First-principles data

1. Fe2CoRh in P4/mmm: r²SCAN EFG Vzz (Rh) 1.89 ×10²¹ V/m², EFG asymmetry parameter η at the Rh site 0.00
2. NaPu(PO4)2 in C2/m: r²SCAN+U EFG Vzz (Na) -2.33 ×10²¹ V/m², EFG asymmetry parameter η at the Na site 0.09, absolute value of eQV_zz/h at the sodium nucleus 5.86 MHz, highest nuclear quadrupole resonance frequency of sodium 2.93 MHz, EFG Vzz (P) -5.18 ×10²¹ V/m², EFG asymmetry parameter η at the P site 0.28
3. RbPbMoO5 in C2/c: r²SCAN EFG Vzz (Rb) 4.27 ×10²¹ V/m², EFG asymmetry parameter η at the Rb site 0.46, absolute value of eQV_zz/h at the rubidium nucleus 13.8 MHz, highest nuclear quadrupole resonance frequency of rubidium 7.13 MHz, EFG Vzz (Pb) -62.0 ×10²¹ V/m², EFG asymmetry parameter η at the Pb site 0.14
4. BiMnSn2Te5 in P21: r²SCAN+rVV10 EFG Vzz (Bi) -20.1 ×10²¹ V/m², EFG asymmetry parameter η at the Bi site 0.25, absolute value of eQV_zz/h at the bismuth nucleus 205 MHz, highest nuclear quadrupole resonance frequency of bismuth 34.1 MHz, EFG Vzz (Mn) -1.70 ×10²¹ V/m², EFG asymmetry parameter η at the Mn site 0.51
5. K4Pa3SnO12 in Im-3m: r²SCAN EFG Vzz (K) -1.03 ×10²¹ V/m², EFG asymmetry parameter η at the K site 0.00, absolute value of eQV_zz/h at the potassium nucleus 1.50 MHz, highest nuclear quadrupole resonance frequency of potassium 0.748 MHz, EFG Vzz (Sn) 0.00 ×10²¹ V/m²
6. Zn4MnOS4 in Cm: r²SCAN EFG Vzz (Mn) -1.62 ×10²¹ V/m², EFG asymmetry parameter η at the Mn site 0.31, absolute value of eQV_zz/h at the manganese nucleus 12.9 MHz, highest nuclear quadrupole resonance frequency of manganese 3.80 MHz, EFG Vzz (O) -3.47 ×10²¹ V/m², EFG asymmetry parameter η at the O site 0.52
7. Na4SnS4 (sodium tetrathiostannate) in P-42_1c: r²SCAN EFG Vzz (S) 13.8 ×10²¹ V/m², EFG asymmetry parameter η at the S site 0.14, absolute value of eQV_zz/h at the sulfur nucleus 23.2 MHz, highest nuclear quadrupole resonance frequency of sulfur 11.6 MHz
8. Ti2MoNi9 in P4/mmm: r²SCAN EFG Vzz (Ti) -0.20 ×10²¹ V/m², EFG asymmetry parameter η at the Ti site 0.00, absolute value of eQV_zz/h at the titanium nucleus 1.22 MHz, highest nuclear quadrupole resonance frequency of titanium 0.261 MHz, EFG Vzz (Mo) 2.18 ×10²¹ V/m², EFG asymmetry parameter η at the Mo site 0.00
9. Na2FeAtO6 in P2_1/c: r²SCAN+U EFG Vzz (At) 4.13 ×10²¹ V/m², EFG asymmetry parameter η at the At site 0.42
10. SrNbV2O8 in P-3m1: r²SCAN+U EFG Vzz (Sr) -9.59 ×10²¹ V/m², EFG asymmetry parameter η at the Sr site 0.00, absolute value of eQV_zz/h at the strontium nucleus 70.8 MHz, highest nuclear quadrupole resonance frequency of strontium 11.8 MHz, EFG Vzz (Nb) -2.09 ×10²¹ V/m², EFG asymmetry parameter η at the Nb site 0.00
11. MnPdAu2 in P4/mmm: r²SCAN EFG Vzz (Mn) 0.06 ×10²¹ V/m², EFG asymmetry parameter η at the Mn site 0.00, absolute value of eQV_zz/h at the manganese nucleus 0.479 MHz, highest nuclear quadrupole resonance frequency of manganese 0.144 MHz, EFG Vzz (Pd) 6.32 ×10²¹ V/m², EFG asymmetry parameter η at the Pd site 0.00
12. Zr2W2C3 in C2/m: r²SCAN EFG Vzz (Zr) 2.90 ×10²¹ V/m², EFG asymmetry parameter η at the Zr site 0.78, absolute value of eQV_zz/h at the zirconium nucleus 12.4 MHz, highest nuclear quadrupole resonance frequency of zirconium 3.39 MHz, EFG Vzz (W) -35.7 ×10²¹ V/m², EFG asymmetry parameter η at the W site 0.12
13. BaGa2SiO6 in C2/c: r²SCAN EFG Vzz (Ba) -17.2 ×10²¹ V/m², EFG asymmetry parameter η at the Ba site 0.71, absolute value of eQV_zz/h at the barium nucleus 98.2 MHz, highest nuclear quadrupole resonance frequency of barium 53.1 MHz, EFG Vzz (Ga) -7.73 ×10²¹ V/m², EFG asymmetry parameter η at the Ga site 0.98
14. SrFe2IrO6(O2) in P-1: r²SCAN+U EFG Vzz (Sr) -11.3 ×10²¹ V/m², EFG asymmetry parameter η at the Sr site 0.40, absolute value of eQV_zz/h at the strontium nucleus 83.2 MHz, highest nuclear quadrupole resonance frequency of strontium 13.7 MHz, EFG Vzz (Fe) -8.80 ×10²¹ V/m², EFG asymmetry parameter η at the Fe site 0.71
15. NiCu4Ga in C2/m: r²SCAN EFG Vzz (Ni) 3.01 ×10²¹ V/m², EFG asymmetry parameter η at the Ni site 0.04, absolute value of eQV_zz/h at the nickel nucleus 11.8 MHz, highest nuclear quadrupole resonance frequency of nickel 5.89 MHz, EFG Vzz (Ga) -3.37 ×10²¹ V/m², EFG asymmetry parameter η at the Ga site 0.22
16. ZnIn7 in Fm-3m: r²SCAN EFG Vzz (Zn) 0.00 ×10²¹ V/m²
17. CsCN5 in P21/c: r²SCAN EFG Vzz (Cs) -3.69 ×10²¹ V/m², EFG asymmetry parameter η at the Cs site 0.95, absolute value of eQV_zz/h at the cesium nucleus 0.306 MHz, highest nuclear quadrupole resonance frequency of cesium 0.059 MHz, EFG Vzz (C) 0.63 ×10²¹ V/m², EFG asymmetry parameter η at the C site 1
18. RbCeTe2 in R-3m: r²SCAN+rVV10 EFG Vzz (Rb) -2.70 ×10²¹ V/m², EFG asymmetry parameter η at the Rb site 0.00, absolute value of eQV_zz/h at the rubidium nucleus 8.71 MHz, highest nuclear quadrupole resonance frequency of rubidium 4.36 MHz, EFG Vzz (Te) 0.28 ×10²¹ V/m², EFG asymmetry parameter η at the Te site 0.08
19. CaCuF5 in C2/c: r²SCAN EFG Vzz (Ca) 1.83 ×10²¹ V/m², EFG asymmetry parameter η at the Ca site 0.90, absolute value of eQV_zz/h at the calcium nucleus 1.80 MHz, highest nuclear quadrupole resonance frequency of calcium 0.353 MHz, EFG Vzz (Cu) 6.96 ×10²¹ V/m², EFG asymmetry parameter η at the Cu site 0.89
20. La2Rh4Zn3 in Cmce: r²SCAN EFG Vzz (La) 4.77 ×10²¹ V/m², EFG asymmetry parameter η at the La site 0.11, absolute value of eQV_zz/h at the lanthanum nucleus 23.7 MHz, highest nuclear quadrupole resonance frequency of lanthanum 5.08 MHz
21. Mg2Rh4AlSi in P4/mmm: r²SCAN EFG Vzz (Si) 0.09 ×10²¹ V/m², EFG asymmetry parameter η at the Si site 0.00
22. CaIr4P3 in P4/mmm: r²SCAN EFG Vzz (Ca) -1.41 ×10²¹ V/m², EFG asymmetry parameter η at the Ca site 0.00, absolute value of eQV_zz/h at the calcium nucleus 1.39 MHz, highest nuclear quadrupole resonance frequency of calcium 0.298 MHz
23. Hf3CuAl3Si2 in P-62m: r²SCAN EFG Vzz (Si) -1.82 ×10²¹ V/m², EFG asymmetry parameter η at the Si site 0.00
24. CsIClF in R3m: r²SCAN+rVV10 EFG Vzz (Cs) -0.83 ×10²¹ V/m², EFG asymmetry parameter η at the Cs site 0.00, absolute value of eQV_zz/h at the cesium nucleus 0.069 MHz, highest nuclear quadrupole resonance frequency of cesium 0.015 MHz, EFG Vzz (I) 189 ×10²¹ V/m², EFG asymmetry parameter η at the I site 0.00